| Formula | Space group | Functional | Result |
|---|---|---|---|
| KNa2AsO4 | Pmn21 | DFT-r2SCAN | nearest-neighbour As–O distance 1.69 Å; nearest-neighbour Na–O distance 2.27 Å; nearest-neighbour K–O distance 2.72 Å |
| Ca2Si9B36C | Cm | DFT-r2SCAN | per-atom electron population of the occupied Si(3p) states 2.6; mean energy of the filled silicon 3p states measured from the Fermi level -2.65 eV; per-atom electron population of the occupied B(2p) states 2.4; per-atom electron population of the occupied C(2p) states 3.4; mean energy of the filled carbon 2p states measured from the Fermi level -3.48 eV |
| Ba3TaAs3O | Pnma | r²SCAN+rVV10 | electron DOS mass mde 1.9 m_0; Nc at 300 K 6.4e+19 cm⁻³; energy separation to the next conduction band 0.00 eV; effective hole mass 0.91 m_0; valence-band density-of-states effective mass 1.3 m_0; Nv at 300 K 3.6e+19 cm⁻³ |
| YScCo2Ga | Imm2 | DFT-r2SCAN | net magnetic moment μ 0.00 μB/atom |